Calculated properties

At the rev-vdW-DF2 level, the reaction Si2H6* → SiH3SiH2* + H* on Ir(111) precovered with 7.8 Si per nm² (1.03 nm² cell) (remark: not checked against measurements) shows a reaction energy (each species adsorbed separately) of -1.08 eV. At the r2SCAN+rVV10//rev-vdW-DF2 level, the reaction Ti(Cp)* → Ti* + (Cp)* on Si-terminated C49-TiSi2(021) (axes a < c < b) (remark: this method puts whole depositions too far uphill) shows a reaction energy (each species adsorbed separately) of 2.03 eV. At the RPBE//rev-vdW-DF2 level, the reaction Co(CH3CH(CH3)NCHCHNC(CH3)CH3)* → Co* + CH3CH(CH3)NCHCHNC(CH3)CH3* on Al/Co-terminated CoAl(110) (remark: this method puts whole depositions too far uphill; may include the slab's own magnetism; the program warned about an electronic state) shows a reaction energy (each species adsorbed separately) of -0.10 eV. According to r2SCAN+rVV10, the reaction CoCp2 → C10H9Co* + H* (by C-H scission; CoCp2 = bis(cyclopentadienyl)cobalt) at a full inhibitor layer of bis(dimethylamino)dimethylsilane (bound by SiMe2(NMe2)2 → SiC6H17N2* + ½ H2; 0.7 per nm²) on Co (0001), bare (1.47 nm² cell) (remark: not checked against measurements) has a reaction energy (from the separated reactants to the adsorbed products) of -1.69 eV. At the r2SCAN+rVV10 level, the reaction Ta-O + H2O → Ta-OH + H-O of one molecule with one Ta-O bond in Ta2O5 glass (at one 2.06 Å bond picked for a low transition state, with the attacked Ta bonded to 5 O, and the leaving O to 2 Ta at an angle of 139° to the bond) (remark: this method missed its lab check on reaction energies; a learned potential made the glass; other bonds change too; the search is unsure in glasses with a metal; the attacked bond doesn't fully break) shows a reaction energy (from the free gas and the empty glass, negative if favourable) of -0.61 eV. At the RPBE//rev-vdW-DF2 level, the reaction Al(C2H5)(EtCp)* → Al(EtCp)* + C2H5* on Al-terminated RuAl(100) (remark: this method puts whole depositions too far uphill) shows a reaction energy (each species adsorbed separately) of -0.01 eV. According to HSE06-D3(BJ)//r2SCAN+rVV10, the reaction GeH3* → GeH2* + H* (decomposition of an adsorbed fragment; the group's H moves to a surface Si atom that is three or more bonds from its site, and its Ge atom bonds to a surface Si atom that is two bonds from its site) at the two atoms of one dimer (Si-GeH3 and Ge-H) on otherwise uncovered silicon (001) surface with 2×1 periodicity (2.36 nm² cell) (remark: not checked against measurements; a bare dimer is flat rather than buckled in some state) has a reaction energy (to the product, at the best site found) of -0.97 eV. According to RPBE//rev-vdW-DF2, CoH(PF3)* dissociation to Co(PF3)* + H* on the CoSi(100) surface exposing both Co and Si (remark: this method puts whole depositions too far uphill) has a reaction energy (each species adsorbed separately) of 0.45 eV. According to RPBE//r2SCAN+rVV10, the reaction Si(nPr)Cl3 → SiC3H7Cl* + Cl* + Cl* (in which further bonds part too; Si(nPr)Cl3 = trichloro(propyl)silane) on Ru (0001), bare (1.01 nm² cell) (remark: not checked against measurements; other bonds change too) has a reaction energy (from the separated reactants to the adsorbed products, with the surface annealed) of -1.72 eV. At the optB88-vdW//rev-vdW-DF2 level, the reaction of adsorbed ZnI with adsorbed H to form adsorbed Zn and adsorbed HI on Cu(111) (remark: this method puts whole depositions too far uphill) shows a reaction energy (each species adsorbed separately) of 1.40 eV. At the r2SCAN+rVV10//rev-vdW-DF2 level, the reaction Mo(NH3)Br4* → Mo(HBr)(NH2)Br3* on Mo/N-terminated β-Mo2N(001) (remark: this method puts whole depositions too far uphill; may include the slab's own magnetism) shows a reaction energy (each species adsorbed separately) of 1.35 eV. According to optB88-vdW//rev-vdW-DF2, decomposition of adsorbed Ti(NH2)(HI) to adsorbed Ti(NH2) and adsorbed HI on N/Ti-terminated TiN(100) (remark: this method puts whole depositions too far uphill) has a reaction energy (each species adsorbed separately) of 0.65 eV. At the RPBE//rev-vdW-DF2 level, the reaction Al(CH3)(Cp)* → Al(CH3)* + (Cp)* on Al/Rh-terminated RhAl(110) (remark: this method puts whole depositions too far uphill) shows a reaction energy (each species adsorbed separately) of -0.17 eV. According to rev-vdW-DF2 on r2SCAN+rVV10 geometries, the reaction Si-H + H2O → Si-OH + H2 of one molecule with one Si-H bond in hydrogenated amorphous silicon carbide (SiC:H) with 42% H (modelled as Si40C44H60) (at one 1.49 Å bond picked for a low product, with the attacked Si bonded to 1 H and 3 C, and the leaving H to 1 Si) (remark: the same calculation in r2SCAN+rVV10 missed its lab check on reaction energies; the glass is a bond-switching model) has a reaction energy (from the free gas and the empty glass, with the by-product removed to the gas, negative if favourable) of -0.97 eV. At the rev-vdW-DF2 on r2SCAN+rVV10 geometries level, the reaction Si-H + H2O → Si-OH + H2 of one molecule with one Si-H bond in SiN:H (amorphous, H content 20 at.%, model Si44N62H26) (at one 1.48 Å bond picked for a low product, with the attacked Si bonded to 1 H and 3 N, and the leaving H to 1 Si) (remark: the same calculation in r2SCAN+rVV10 missed its lab check on reaction energies; the glass is a bond-switching model) shows a reaction energy (from the free gas and the empty glass, with the by-product removed to the gas, negative if favourable) of -1.35 eV. At the r2SCAN+rVV10 level, the reaction O-H* + Ru(tmm)(CO)3 → O-Ru(CO)3(tmm·H)* (Ru(tmm)(CO)3 = tricarbonyl(trimethylenemethane)ruthenium) at a full inhibitor layer of aniline (bound by aniline + OH* → C6H6N* + H2O; 3.8 per nm²), less one molecule per cell, on Ru(0001) surface covered by disordered RuO2 with 3.8 OH/nm² (Ru native-oxide model) (1.57 nm² cell) (remark: not checked against measurements; one patch of a glass that a learned potential made; other bonds change too) shows a reaction energy (from the separated reactants to the adsorbed products) of -0.41 eV. According to rev-vdW-DF2, CH3C(CH2)(CH3)N* dissociation to CH3C(CH)(CH3)N* + H* over the hexagonal MoSi2(10-11) surface with Si termination (remark: not checked against measurements) has a reaction energy (each species adsorbed separately) of -0.30 eV. According to ωB97M-V//r2SCAN+rVV10 with a CCSD(T) cluster correction, the etch step (*Si)SiF3 + HCl(g) → *SiH + SiClF3(g) (HCl breaking the last Si-Si back bond; once the site has reacted with 2 HF) on H-terminated Si(111) with one H per top-layer Si atom (1.15 nm² cell) (remark: not checked against measurements; other bonds change too; the product probably lies well above its usual form) has a reaction energy (from the separated reactants to the separated products) of -0.39 eV. According to r2SCAN on r2SCAN+rVV10 geometries, the reaction Si-CH3 + HCl → Si-Cl + CH4 of one molecule with one Si-CH3 bond in organosilicate glass (SiCOH) with one methyl group to three Si (modelled as Si30C10O55H30) (at one 1.84 Å bond picked for a low transition state, with the attacked Si bonded to 3 O and 1 C, and the leaving C to 3 H and 1 Si at angles of 111°, 111° and 111° to the bond) (remark: the same calculation in r2SCAN+rVV10 missed its lab check on reaction energies; the glass is a bond-switching model) has a reaction energy (from the free gas and the empty glass, with the by-product removed to the gas, negative if favourable) of -1.02 eV. At the optB88-vdW//r2SCAN+rVV10 level, the reaction [C6H4N3]* + Hf(NMe2)4 → NMe2* + [C6H4N3]Hf(NMe2)3 (Hf(NMe2)4 = tetrakis(dimethylamido)hafnium) at a full inhibitor layer of benzotriazole (bound by benzotriazole + NH2* → C6H4N3* + NH3; 3.4 per nm²), less one molecule per cell, on amorphous Si3N4 with surface densities of 4.3 NH2 and 4.3 NH per nm² (1.16 nm² cell) (remark: not checked against measurements; its edge-sharing tetrahedra may be unusually reactive; one patch of a glass that a learned potential made; the slab has a lower form) shows a reaction energy (from the separated reactants to the adsorbed products) of -1.86 eV and a reaction energy (from the separated reactants to the separated products) of -0.66 eV. According to RPBE//rev-vdW-DF2, CH2C(C)OH(ads) → CHC(C)OH(ads) + H(ads) on the Rh(211) surface (remark: not checked against measurements) has a reaction energy (each species adsorbed separately) of -0.40 eV. According to ωB97M-V//r2SCAN+rVV10, the reaction SiH4(g) + NH2* → NH(SiH3)* + H2(g) (exchange with a surface group; the molecule's Si atom gives one of its own H atoms to the leaving group, and takes the surface's) at a surface Al atom on otherwise H-terminated AlN(0001) (H on three top atoms in four, a neighbouring Al bears H, 1.00 nm² cell) (remark: not checked against measurements; the surface rearranged as it relaxed) has a reaction energy (from the separated reactants to the separated products) of -0.47 eV. At the rev-vdW-DF2//r2SCAN+rVV10 level, the reaction O-H* + HfCp(NMe2)3 → O-Hf(C5H5)(NMe2)2* + HNMe2 (HfCp(NMe2)3 = (cyclopentadienyl)tris(dimethylamido)hafnium) at a full inhibitor layer of butanoic acid (bound by nPrCOOH + OH* → C4H7O2* + H2O; 5.0 per nm²), less one molecule per cell, on amorphous HfO2 with 6.7 OH per nm² (1.19 nm² cell) (remark: not checked against measurements; a surface atom is drawn up, over an unknown barrier; one patch of a glass that a learned potential made) shows a reaction energy (from the separated reactants to the adsorbed products) of 0.18 eV and a reaction energy (from the separated reactants to the separated products) of 0.09 eV. According to RPBE//r2SCAN+rVV10, the reaction In (adatom) + Al (top layer) → In (top layer) + Al (adatom) (an adatom's exchange into the top layer) on clean AlN (11-20) (1.07 nm² cell) (remark: not checked against measurements) has a reaction energy of 3.20 eV and a reaction energy (to the product, at the best site found) of 2.81 eV.